TaWSSe3 in P3m1, trigonal, neutral Ta vacancy, 24-atom cell by PBE+D3(BJ) -> mean outward relaxation of the nearest neighbours around the defect 0.033 angstrom, max. displacement of host atoms 0.144 angstrom
Pd3Ni4 in R-3m, rhombohedral by DFT (PBE) -> length of lattice vector a 2.659 angstrom, c-axis lattice parameter 44.65 angstrom
SnGeO4 in P-42_1m, tetragonal, (1 0 0)-oriented surface, 4.7 Å film by DFT (PBE) -> computed electronic band gap 2.47 eV
barium metaniobate in P-31m, trigonal by DFT (PBE) -> compression modulus 87 GPa
Ni4InSb in P-6m2, hexagonal, neutral In-on-Sb antisite, 36-atom cell, from the pure elements by PET-OMat-S (machine-learned potential) -> defect formation energy 0.21 eV
TaWS2Se2 in P3m1, trigonal, Br replacing S (next to 3 Ta), 1 in 8 by PBE+D3(BJ) -> length of lattice vector a 3.294 angstrom, c-axis lattice parameter 12.50 angstrom, average distance from the dopant site to its 3 nearest neighbors 2.668 angstrom, relative variation of the volume per atom 1.544 %
Hf2VCN2 in Imm2, orthorhombic, (0 1 0)-oriented surface, 4.4 Å film by r²SCAN+rVV10 (remark: not the ground state; doubtful) -> E_vac − E_F 2.71 eV
NaI in Fm-3m, (110) surface, 4.5 Å film by DFT (PBEsol) -> CBM depth below vacuum 2.33 eV [experiment: NaI (Fm-3m): electron affinity = 1.5 eV]
CsRb3 in Fm-3m, (110) surface, 12.0 Å film by DFT (PBEsol) -> surface energy 0.09 J/m2
Si6C5Sn in Pmm2, orthorhombic by r2SCAN meta-GGA -> computed electronic band gap 0.00 eV
pyrite-type palladium diselenide, (0 0 1)-oriented surface, 6.2 Å film by DFT (PBEsol) -> surface energy 0.33 J/m2
Al3InAs4 in P-43m by PW91 -> volume per atom 24.8 A^3/atom
SnPbSTe in R3m, rhombohedral, (11-20)-oriented surface, 8.8 Å film by r2SCAN meta-GGA -> IP 4.62 eV
B1 silver chloride, (0 0 1)-oriented surface, 5.6 Å film by r2SCAN meta-GGA (remark: doubtful: it includes the strain energy of another functional's geometry) -> surface energy 0.23 J/m2
K2HCl in R-3m, (11-20) surface, 6.4 Å film by DFT (PBE) -> CBM depth below vacuum 1.08 eV
indium monotelluride, 2D sheet by DFT (PBE) -> CBM depth below vacuum 3.55 eV